Simulation summary

When a sheet of ZrSnSe4 (+2% biaxial strain in its plane) is calculated with PBEsol, the E_vac − EF is 6.0 eV.
We ran HSE06 on a sheet of AsNbSe4 (remark: doubtful) and found that its E_vac − EF is 5.3 eV.
When a sheet of CuC2N2Se2 (on the lattice of CuC2N2S2) is calculated with LDA, the E_vac − EF is 5.3 eV.
We ran PBE on a 2D sheet of SnHfSe4 (uniaxially strained by +1% along a shortest lattice vector) and found that its E_vac − EF is 5.9 eV.
We ran RPBE on a 2D sheet of Pt2WSe6 (using the WPt2S6 cell parameters) and found that its E_vac − EF is 4.3 eV.
When a 2D sheet of SnTiS2Se2 (using the HfSnS2Se2 cell parameters) is calculated with PBEsol, the E_vac − EF is 6.0 eV.
We ran RPBE on a sheet of WMoO6 (+1.5% biaxial strain in its plane) (remark: doubtful) and found that its E_vac − EF is 7.7 eV.
When a sheet of WNbTe4 (+1% biaxial strain in its plane) is calculated with PBEsol, the E_vac − EF is 5.0 eV.
When a sheet of MoS2 is calculated with LDA, the E_vac − EF is 5.9 eV.
When a 2D sheet of Ta2SiS2 is calculated with PBE, the E_vac − EF is 5.2 eV.
When a 2D sheet of SnHfS2Se2 is calculated with PBE (remark: doubtful), the E_vac − EF is 6.2 eV.
When a 2D sheet of GeYSbTe4 is calculated with PBEsol (remark: doubtful), the E_vac − EF is 5.1 eV.
We ran PBEsol on a 2D sheet of SnTaSe4 (under an in-plane biaxial strain of -1%) and found that its E_vac − EF is 5.3 eV.
We ran PBEsol on a 2D sheet of PdTa2S6 and found that its E_vac − EF is 5.5 eV.
We ran PBEsol on a sheet of TiSTe and found that its E_vac − EF is 5.1 eV.
When a 2D sheet of TaHfSe4 is calculated with r2SCAN, the E_vac − EF is 4.9 eV.
We ran PBE on a sheet of WNbS3Se (+0.75% uniaxial strain in its plane, at right angles to a shortest lattice vector) (remark: doubtful) and found that its E_vac − EF is 5.8 eV.
When a 2D sheet of iridium oxide (IrO2) (under an in-plane biaxial strain of +0.5%) is calculated with r2SCAN, the E_vac − EF is 6.7 eV.
We ran PBEsol on a 2D sheet of SnTeSe and found that its E_vac − EF is 5.1 eV.
We ran PBE on a 2D sheet of PtSnZr2Te8 and found that its E_vac − EF is 4.9 eV.
We ran r²SCAN+rVV10 on a 2D sheet of ordered ZrSnS0.5Se3.5 (uniaxial strain εyy = +2.4%, y in-plane and ⊥ shortest lattice vector) and found that its E_vac − EF is 6.0 eV.
When a 2D sheet of In2SnTe4 (using the SnSc2Te4 cell parameters) is calculated with PBE, the E_vac − EF is 4.9 eV.
We ran rVV10 on a 2D sheet of ordered WS0.25Te1.75 and found that its E_vac − EF is 4.5 eV.
We ran PBE+D3(BJ) on a 2D sheet of GeSSe (under an in-plane biaxial strain of -2%) (remark: doubtful) and found that its E_vac − EF is 5.6 eV.